According to HSE06, the H interstitial adjacent to a substitutional Ca impurity at the Al site in wurtzite aluminum nitride (charge -1, spin 1/2, about Cs symmetry, nucleus: Al with 4 N at 1.85 to 1.94 Å and 1 H at 2.00 Å, 2.0 Å from the atom with the most spin, mean of 2 alike) (remark: this charge is never the stable one; the isotropic part lacks core polarization) has a smallest-magnitude principal value of the ²⁷Al hyperfine tensor of -8.08 MHz, a principal ²⁷Al hyperfine coupling of second-largest magnitude of -10.8 MHz and a principal ²⁷Al hyperfine coupling of largest magnitude of -11.2 MHz.